First-principles data

formula	space group	case	theory	result
Ca₅SrO₆	C2/m	-	r2SCAN+rVV10	magnetic moment 0.00 μ_B/atom
Zn₂BaO₃	Cmc2₁	-	r2SCANh, of the electrons alone, at long wavelengths	birefringence 0.030; refractive index 1.937
MnSb₃	Im-3	-	r2SCAN	ρ_calc 6.26 g/cm³; energy above the convex hull of competing phases 55 meV per atom; atomization energy per atom 2.78 eV per atom; Fermi-level density of states 0.36 per eV per atom
MoCu₆O₈	R-3	-	harmonic phonons (r2SCAN+U, with PBEsol+U's Born charges)	lowest optical phonon frequency at Γ from r2SCAN+U (negative if imaginary) 155 cm⁻¹; r2SCAN+U maximum zone-center phonon frequency without the nonanalytic correction 626 cm⁻¹; wavenumber of the softest cell-doubling mode from r²SCAN+U (negative when imaginary) 31 cm⁻¹; wavenumber of the largest imaginary mode at the r²SCAN+U level (written as negative, 0 if absent) 0 cm⁻¹; highest r2SCAN+U phonon frequency 646 cm⁻¹; ⟨ωph⟩ (r2SCAN+U) 356 cm⁻¹
CuAu-I ordered In₀.₅Ga₀.₅As	P-4m2	(1 1 2) facet	r2SCAN	E_vac − E_VBM 5.11 eV
TiS3	P21/m	-	r2SCAN+D4	magnetic moment 0.00 μ_B/atom
AlFe₈Mg₃	P3m1	-	Meep, on r2SCAN	polarization extinction ratio (PER) of the wire grid at 365 nm 23.8 dB; WGP transmittance at 365 nm 66 %
Mg₃TeSe₂	Immm	-	r2SCAN+rVV10	magnetic moment 0.00 μ_B/atom
wollastonite-type calcium metagermanate	-	-	a fit to the RPA's screening (on r2SCAN's bands)	screening wave vector 1.36 Å⁻¹
FeAl3Si2	I4cm	(001) surface, no spin	r2SCAN	surface energy γ 1.44 J m-2
AuCu3-type YIn3	Pm-3m	-	r2SCAN	shear elastic modulus 28 GPa; Young's modulus (Y) 72 GPa
Zn₄OSe₃	P-43m	(2 2 1) facet	r2SCAN	surface energy γ 0.45 J m-2
Sn₃AgCa₃	C2/m	(2 0 -1) facet	r2SCAN	surface energy γ 0.55 J m-2
Fe₈Mn	I4/mmm	(2 1 1) facet	r2SCAN	work function Φ 4.28 eV
Ga₃Co₂Mn	P4/mmm	-	r2SCAN	magnetic moment 0.00 μ_B/atom
Y₂BaSe₃	P-3m1	-	r2SCAN	ρ(300 K) for 8 nm × 8 nm wire (r2SCAN, SOC-corrected where applicable) 52.7 micro-ohm cm; electron Drude lifetime τD at T = 300 K from r2SCAN, with spin–orbit correction if any 7.7 fs; ρph(77 K) from Ziman's resistivity formula 7.09 micro-ohm cm; ħω_p (r2SCAN, incl. any SOC correction) 4.13 eV; (1/ρ)(dρ/dT) of the phonon-limited resistivity at 300 K in r2SCAN with any SOC correction 0.349 % per K; r2SCAN electrical resistivity anisotropy ratio (max/min, including any SOC correction) 1.36